{"compound": "Mg4IrPt3", "space_group": "P4/mmm", "method": "r2SCAN", "nearest neighbours (Mg–Ir) [Å]": 2.69, "nearest neighbours (Mg–Pt) [Å]": 2.69}
{"compound": "C7H2Ag2O6", "space_group": "C2/c", "method": "r2SCAN+rVV10", "nearest neighbours (H–C) [Å]": 1.08, "nearest neighbours (C–O) [Å]": 1.25, "nearest neighbours (Ag–O) [Å]": 2.29}